Calculated properties

1. C1 (CaF2-type) CoSi₂ with B substituted on Si sites at the Σ11 (113)[11̄0] symmetric tilt grain boundary, one solute atom per 0.94 nm²: r2SCAN (remark: not checked against measurements) E_seg at the most stable segregation site, relative to a substitutional site in bulk CoSi₂ (negative if bound) -1.25 eV
2. titanium substituted for silicon at the coincidence interface between silicon-terminated CoSi₂(111) and tantalum-terminated WC-structured TaN(0001), one solute atom per 0.86 nm², matched at 7:12 surface cells, rotated by 10.9°, TaN strained by -2.2% and -2.2%: r2SCAN (remark: not checked against measurements; an idealized interface, with no sites tried inside the TaN) E_seg at the most stable segregation site, relative to a substitutional site in bulk CoSi₂ (negative if bound) -0.58 eV